We ran ωB97M-V with measured sublimation enthalpies on the reaction CoCp(CO)2(g) + 1/2 H2(g) → Co(s) + CpH(g) + 2 CO(g) (remark: this method missed its lab check) and found that its enthalpy change of the reaction at 298 K is -0.13 eV.

When a freestanding (101)-oriented ZrO₂ thin film 8 cation layers thick, cut from the ferroelectric orthorhombic Pca2_1 phase (polar axis c, at -3% biaxial strain, bare, faces named by its polarization as cut) is calculated with one-shot HSE06 on r2SCAN+rVV10 orbitals and geometries (remark: not checked against measurements; the film left that phase as it relaxed, and what it became depends on the search; the k-mesh can miss a band edge), the ionization energy I at the face with positive polarization charge is 6.84 eV, the ionisation potential at the negatively polarised face is 6.84 eV, the electron affinity χ of the positively poled surface is 2.24 eV, the P− surface electron affinity is 2.24 eV and the computed energy gap (counting any surface states) is 4.60 eV.

We ran DFT (r2SCAN) on cubic tungsten (Im3̄m) (under a constant hydrostatic pressure of 4 GPa, in shear on (112) along [-1-11], other stresses relaxed, stress and strain counted from the hydrostatic state) and found that its relative volume change at 19.2% shear strain is 1.2 % and its relative volume change at 21% shear strain is 1.4 %.

When As on Si's site in beta-Si3N4 (P63/m) (net spin 1 μB at charge -2 and 0 μB at charge -3) is calculated with hybrid DFT (HSE06) (remark: it has rearranged away from the named sites; one charge is never the lowest (negative U); such values missed their lab check), the reorganization energy in charge state -2, from the optimized geometry of charge state -3 is 1.19 eV, the Huang–Rhys factor on the q = -2 potential energy surface, starting from the q = -3 structure is 30, the effective mode energy in charge state -2, one-dimensional -2/-3 configuration coordinate is 35 meV, the reorganization energy in charge state -3, from the optimized geometry of charge state -2 is 1.13 eV, the Huang–Rhys factor on the q = -3 potential energy surface, starting from the q = -2 structure is 29 and the effective mode energy in charge state -3, one-dimensional -2/-3 configuration coordinate is 34 meV.

We ran PBEsol ΔSCF on r2SCAN+rVV10 geometries on an O atom (in CO; bonded to C) of reacted CO (inserted into a surface Si-O bond) on dried non-crystalline SiO₂ with strained, surface-exposed Si and free OH at an areal density of 1.4 nm⁻² (coverage 0.69 per nm²) (remark: not checked against measurements; one small patch, and a learned potential made the glass; the surface is metastable, as it has a lower form; other products may be lower) and found that its EB(O 1s) − EB(O 1s, O bonded to C in CO gas) is -4.62 eV.

We ran HSE06 on r2SCAN geometries on the metal with the most spin at an O vacancy holding one H (charge 0; with one electron trapped on metals) in amorphous In-Ga-Zn-O (In:Ga:Zn = 2:3:1) (remark: not checked against measurements; a learned potential made the glass; this method's Ga and In couplings were 30 to 70% too small in two measured radicals; the isotropic part lacks core polarization; such forms are almost never the stable ones; some sites may ionize in a larger cell) and found that its isotropic ⁶⁹Ga hyperfine coupling (highest of 4 sites where that is Ga) is 3450 MHz and its scatter (1σ) of the isotropic ⁶⁹Ga hyperfine coupling (over 4 sites where that is Ga) is 929 MHz.

When gaseous WO2(NMe2)2 (name: bis(dimethylamido)dioxotungsten) is calculated with B2GP-PLYP-D3(BJ)//ωB97X-D3(BJ) (remark: not checked against measurements), the adiabatic ionization potential is 8.16 eV, the adiabatic EA is 0.29 eV and the anion VDE is 1.29 eV.

When a Ge atom (in GeH2; bonded to 2 H, and to Co and Si of the surface) of reacted GeH4 (split into GeH2 (on Co and Si) and 2 × H (on Si)) on adsorbate-free CoSi₂(111) cut to expose an intact Si-Co-Si sandwich layer (coverage 0.91 per nm²) is calculated with r2SCAN ΔSCF on r2SCAN+rVV10 geometries (remark: not checked against measurements; a 3p hole stands in for the 3d one; other products may be lower), the germanium 3d5/2 core-electron binding energy shift (ΔCEBE) from Ge bonded to 4 H in gaseous GeH₄, after addition of the work function of the surface without adsorbate is -1.96 eV, the initial-state contribution to ΔCEBE(Ge 3d5/2) w.r.t. Ge bonded to 4 H in an isolated GeH₄ molecule, with the work function φ of the adsorbate-free slab added is 1.47 eV and the relaxation contribution to the Ge 3d5/2 chemical shift relative to Ge bonded to 4 H in the free GeH₄ molecule, after addition of the adsorbate-free substrate's work function is -3.43 eV.

When an O atom (bonded to 3 In; 3.66 Å from the defect) at an O vacancy holding one H (charge +1; as H on metal; the missing O was bonded to 2 In and 1 Ga; nearest metals Ga at 1.9 Å, In at 2.1 Å, In at 2.7 Å, In at 3.5 Å and In at 3.6 Å) in amorphous InGaZnO4 is calculated with DFT (r2SCAN) (remark: not checked against measurements; a learned potential made the glass; without the cell's charged background, about 0.2 eV higher per unit of positive charge; with the core hole its sign may differ), the initial-state ΔBE(O 1s) vs. the O mean in the defect-free film is -0.37 eV and the initial-state contribution to the O 1s binding energy shift, referenced to the same atom with no defect present is 0.05 eV.

When the gas-phase reaction e + LaI₂(OH) → LaI(OH) + I⁺ + 2e is calculated with ωB97M-V//ωB97X-D3(BJ) (remark: not checked against measurements; includes a large, rough spin-orbit shift), the 0 K thermochemical threshold energy is 14.27 eV.

We ran r2SCAN+rVV10 on a free-standing (110)-cut membrane of rutile-structured GeO₂ (P42/mnm) comprising 4 cationic layers (2×1 cell, with 2 H2O taken up on each face per 36 Å² cell) (remark: this method missed its lab check) and found that its specific surface energy (mean of both faces, relative to the crystal and free H2O at 0 K) is -0.05 J/m2 and its [E(slab + n H₂O) − E(bare slab) − n E(H₂O)]/n is -1.641 eV.

When a substitutional La impurity at the Hf site complexed with an O vacancy in monoclinic hafnia (charge +2, spin 1/2, on the O site with 3 Hf at a mean 2.08 Å, about C1 symmetry, nucleus: Hf with 7 O at 2.03 to 2.59 Å, 2.59 Å from the atom with the most spin) is calculated with r2SCAN on HSE06 geometries, the N↑ − N↓ in the atom's Voronoi cell is -0.003 electrons.

We ran rev-vdW-DF2 on the reaction MoF6* → MoF5* + F* on Mo(110) precovered with 10.7 F per nm² (1.12 nm² cell) (remark: this method missed its lab check on clean surfaces' barriers; the layer has a lower arrangement that the search missed; the layer rearranges into a higher form than its reference, and a lower one may exist; any barrier to entering the layer is left out; DFT didn't follow the whole path) and found that its apparent activation barrier, referenced to the gas-phase reactant is -1.40 eV.

We ran r2SCAN+rVV10 on an SnS-type monolayer of GeSe (at -2% biaxial strain, uniform polarization reversal at fixed lattice, at the transition state) (remark: not checked against measurements) and found that its shortest Ge–Se bond length for 5-coordinate Ge is 2.48 angstrom and its longest Ge–Se bond distance at the 5-coordinate Ge site is 3.28 angstrom.

We ran HSE06 on r2SCAN geometries on an In atom (bonded to 5 O; 2.85 Å from the defect) at interstitial H (charge -1; as a hydroxyl; nearest metals Zn at 2.4 Å, Zn at 2.5 Å, In at 2.6 Å, In at 2.8 Å and In at 3.0 Å) in amorphous In-Ga-Zn-O (In:Ga:Zn = 2:1:1) (remark: such values missed their lab check, which had only other elements; a learned potential made the glass; metals trap two of the electrons, and in HSE06 such forms are almost never as stable as charge +1) and found that its ¹¹⁵In quadrupolar coupling constant C_Q is 126 MHz.

We ran ωB97X-D3(BJ) on the transition structure for formation of SiCl₄ and TiHCl₃ via gas-phase ligand exchange of SiHCl₃ with TiCl₄ (singlet path) and found that its absolute frequency of the imaginary mode is 78 cm⁻¹, its r(Si–Ti) for the extra bond linking the two reactants is 3.07 angstrom, its Si-Ti MBO (additional reactant–reactant bond) is 0.20 and its sum of Hirshfeld charges on the atoms of the first reactant is -0.10 e.

We ran DD-PBE0 on HSE06 geometries on a substitutional Mn dopant in diamond cubic silicon (Fd3̄m) (charge -2, spin 5/2, about Td symmetry, nucleus: Si with 4 Si at 2.33 to 2.36 Å, 3.87 Å from the atom with the most spin, mean of 12 alike) (remark: rough, as it's sensitive to the k-mesh; the isotropic part lacks core polarization) and found that its isotropic hyperfine interaction with the ²⁹Si nucleus is -4.97 MHz and its anisotropic part b of the silicon-29 hyperfine interaction (where A∥ = a + 2b) is -0.41 MHz.

When the gas-phase reaction SiF3(NHtBu) → SiF3 + NHtBu is calculated with PBE0-D3(BJ) (remark: not checked against measurements), the DH_298 (bond dissociation enthalpy) is 454.8 kJ/mol and the reaction entropy at 298 K and 1 bar is 185 J/(mol K).

We ran rev-vdW-DF2//r2SCAN+rVV10 on tetrakis(dimethylamido)zirconium adsorbed on a full inhibitor layer of butanethiol (bound by BuSH → C4H9S* + ½ H2; 6.1 per nm²) on bare Cu(111) (1.48 nm² cell) (remark: not checked against measurements) and found that its molecular E_ads, negative for exothermic adsorption is -0.43 eV.

When a substitutional F impurity at the N site complexed with a Ga vacancy in wurtzite gallium nitride (P6₃mc) (charge -1, atom: Ga with 3 N at 1.89 to 1.91 Å and 1 F at 2.06 Å, 2.1 Å from the defect) is calculated with HSE06 ΔSCF on r2SCAN geometries (remark: such values missed their lab check, which had only other elements), the Ga 2p core-level shift relative to the perfect crystal is 0.65 eV.

We ran DFT-LDA on polar orthorhombic (Pca21) Hf0.5Zr0.5O2 with C on 6.25% of the cation sites (stress-free, one quasi-random Hf15Zr15C2O64 cell, single domain, axis 1 the long one and 3 along the polarization as counted from fluorite) (remark: not checked against measurements) and found that its d33 is -1.2 pm/V, its d31 is -1.2 pm/V, its d32 is -1.9 pm/V, its d15 is -1.4 pm/V, its d24 is 7.4 pm/V and its d33,f (clamped film, along c) is -2.31 pm/V.

When the reaction Hf(NO3)4 → HfN4O12* (with its ring open) at a full inhibitor layer of butanethiol (bound by BuSH → C4H9S* + ½ H2; 5.7 per nm²), less one molecule per cell, on clean (0001) surface of ruthenium (1.57 nm² cell, gas at 10 Pa) is calculated with transition-state theory on r2SCAN+rVV10 (remark: not checked against measurements; from a constrained structure, not a true saddle; the adsorbed precursor is ionized, so this holds only at about one per cell; the inhibitors move aside, over an unknown barrier; the top may be a constrained point on the way into the layer; with estimated vibrations), the log10 of the prefactor of the reaction from the adsorbed state in s⁻¹ at 250 °C is 12.3 and the lg(k/s⁻¹) for the reaction starting from the adsorbed state, 250 °C is 12.8.

We ran ωB97X-D3(BJ) on gaseous SCl2⁺ (doublet, cation of: sulfur dichloride) and found that its Hirshfeld partial charge on sulfur is 0.49 e, its net charge on each Cl atom from Hirshfeld population analysis is 0.26 e, its Hirshfeld atomic spin population of sulfur is 0.60 and its unpaired spin population on each chlorine from Hirshfeld analysis is 0.20.

When the Σ19 (532)[-111] symmetric tilt grain boundary in rock-salt TiN is calculated with RPBE (remark: not checked against measurements), the work of separation of the interface is 1.97 J/m2.

When gaseous GeBrI⁻ (doublet, anion of: bromoiodogermylene) is calculated with ωB97X-D3(BJ), the E_ZPE is 0.031 eV.

We ran DFT (r2SCAN) on N at the coherent interface of Ir(111) with Ru(0001) (one solute atom per 0.77 nm², matched at 1:1 surface cells, rotated by 0°, Ru strained by 0.5% and 0.5%) (remark: this method missed its lab check; an idealized interface, with no sites tried inside the Ru; the conductor would break within itself first) and found that its Rice-Wang change in work of separation per solute atom, solute on the Ir fracture surface (negative if embrittling) is -2.32 eV and its solute-induced change in work of separation, with the solute on the Ir side after fracture is -0.48 J/m2.

We ran ωB97X-D3(BJ) on gaseous SbBr2⁺ (singlet, cation of: antimony dibromide) and found that its harmonic vibrational wavenumber (mode 1 of 3, in increasing order) is 101 cm⁻¹, its harmonic vibrational wavenumber (mode 2 of 3, in increasing order) is 319 cm⁻¹ and its harmonic vibrational wavenumber (mode 3 of 3, in increasing order) is 319 cm⁻¹.

We ran DFT (PBEsol) on the intrinsic stacking fault on (1 1 1) with displacement vector 1/6[1 1 -2] in fcc Al (remark: not checked against measurements) and found that its stacking fault energy is 0.122 J/m².

We ran r2SCAN ΔSCF on r2SCAN+rVV10 geometries on a surface Al atom (bonded to 6 Ni and 4 Al, and to O of the adsorbate; level with the adsorbate-free surface's top heavy atom; one of 2 alike) beside intact adsorbed acetone on bare NiAl (110) substrate (coverage 1.08 per nm²) (remark: its lab check passed, but had no case like this; its calibration, in a metal, may not carry over) and found that its Al 2p3/2 binding energy (referenced to the Fermi level, calibrated to one measured line) is 72.86 eV.

We ran r2SCAN+rVV10//rev-vdW-DF2 on atomic N adsorbed on Co/Si-terminated CoSi(100) precovered with 9.4 SiCl per nm² (1.17 nm² cell) (remark: the same calculation in rev-vdW-DF2 missed its lab check on clean surfaces; the energy of spin polarization is rev-vdW-DF2's; the slab's lower magnetic state isn't used) and found that its E_ads − E_ads(clean surface), positive if weaker is 0.79 eV.

We ran DFT (r2SCAN) on polar orthorhombic ZrO₂ with Te substituting for 12.5% of the cations (stress-free, one quasi-random Zr28Te4O64 cell, uniform polarization reversal with oxygen crossing the cation planes, through Pbcm) (remark: the same calculation in r2SCAN+rVV10 missed its lab check; real films switch at far lower fields) and found that its ideal coercive field from the steepest point of the switching energy profile, forward is 16.4 MV/cm and its intrinsic coercive field from max. dE/dP along the path, backward switching is 17.7 MV/cm.

When the dissociation of TiCl₃* into TiCl₂* and Cl* on the Si-terminated TiSi(210) surface (lattice parameters b < c < a) is calculated with rev-vdW-DF2, the breaking Ti-Cl bond distance at the TS is 3.09 angstrom, the imaginary frequency of the transition state (magnitude, rigid slab) is 99 cm⁻¹, the net charge on the adsorbate at the saddle point (Bader partitioning) is -0.70 e and the zero-point energy contribution to the forward activation barrier is -0.02 eV.